With r2SCAN meta-GGA, we obtain for an O atom (bonded to 3 In; 2.99 Å from the defect) at an O vacancy (charge +2; the missing O was bonded to 4 In; nearest metals In at 2.1 Å, In at 2.2 Å, In at 2.6 Å, In at 2.9 Å and In at 3.5 Å) in amorphous In-Ga-Zn oxide (In:Ga:Zn = 2:1:1) (remark: not checked against measurements; a learned potential made the glass; without the cell's charged background, about 0.2 eV higher per unit of positive charge; with the core hole its sign may differ) an O 1s XPS binding energy shift (initial-state approximation) referenced to the mean of all O sites in the defect-free film of -0.39 eV and a change in the atom's initial-state O 1s binding energy on introducing the defect of -0.03 eV.

With ωB97X-D3(BJ), we obtain for gaseous Mo(C6H6)⁻ (doublet, anion of: (benzene)molybdenum) a distance between the central Mo atom and a coordinating C atom of 2.173 angstrom.

Calculations on the reaction SiH4 → SiH3* + H* (opening one of the surface's Si-Ge bonds) on Si<sub>0.5</sub>Ge<sub>0.5</sub>(100)-(2×1) with the dangling bond of each dimer atom saturated by one Cl (1.22 nm² cell) with rev-vdW-DF2//r2SCAN+rVV10 (remark: not checked against measurements; one random arrangement of the alloy) yield a reaction energy from the separated reactants to the adsorbed products of 0.40 eV.

Calculations on Ru substituting for W in free-standing monolayer 2H-WSe<sub>2</sub> with r2SCAN+rVV10 (remark: such values missed their lab check) yield a (+2/+1) charge transition level above the VBM of -0.32 eV, a (+2/+1) charge transition level below the CBM of 2.02 eV, a charge-state transition energy E(+2/+1) on the absolute vacuum scale of -5.66 eV, a (+1/0) charge transition level above the VBM of 0.53 eV, a (+1/0) charge transition level below the CBM of 1.18 eV and a charge-state transition energy E(+1/0) on the absolute vacuum scale of -4.82 eV.